DFT results

At the DFT-PBEsol level, Ru2CoPt4Ag in #123 shows a bulk modulus of 256 GPa.
According to DFT-r2SCAN, Heusler TiRu2Al has a bulk modulus of 226 GPa.
At the DFT-PBEsol level, Sc5PdAl4 in #123 (on the lattice of Sc5PdGa4) shows a bulk modulus of 98 GPa.
According to PET-MAD-S 1.6 (machine-learned potential), In2Al2SbAs3 in Cmmm has a bulk modulus of 71 GPa.